First-principles data

According to PBEsol, the (100) surface of monoclinic Ir₃Cu₄Al₃ (space group P2/m, #10) (5.6 Å slab) has a γ_surf of 2.07 J/m2.
According to r²SCAN+rVV10, triclinic ordered VNi₄Al₀.₅Ga₀.₅ (space group P1̄, #2) has a heat of formation of -0.28 eV/atom.
At the HISS level, the (010) surface of monoclinic Ba₄SrAu (space group P2₁/m, #11) (16.7 Å slab) shows a workfunction of 2.27 eV.
At the HSE06 level, Zn substituting for Hg in Ag2HgI4 (space group I-42m) (1 in 8) shows a unit cell dimension a of 6.611 Å, a lattice parameter c of 12.74 Å, an average nearest-neighbor distance at the 4-coordinate dopant site of 2.644 Å and a relative change in volume per atom of -0.431 %.
According to HSE06, a neutral vacancy on the Ga sublattice (next to 4 As) in monoclinic ordered GaAs₀.₆Sb₀.₄ (space group Cm, #8) (30 atoms per supercell, pure elements as reference) (remark: doubtful: it includes the strain energy of another functional's geometry) has an energy of formation of 3.98 eV.
At the r2SCAN level, Te-site Sb (site 2 of 4) in trigonal Cd₅ZnSe₂Te₄ (space group P3m1, #156) (1/16 substitution) (remark: doubtful: the moment doesn't fit the electron count, so bands are partly filled on this k-mesh) shows a computed largest energy gap near the Fermi level of 0.333 eV and a computed energy gap between occupied and unoccupied states of 0.000 eV.
At the PBEsol level, Y-site La in hexagonal Mg₇Y₃Ru (space group P6₃/mmc, #194) (1/12 substitution) shows a substitutional energy of 0.08 eV.
According to PET-MAD-S 1.6 (machine-learned potential), neutral Mo on the Ta site in trigonal TaMo₂Se₂Te₄ (space group P3m1, #156) (36 atoms per supercell, pure elements as reference) (remark: doubtful: it includes the strain energy of another functional's geometry) has an energy of formation of 0.60 eV.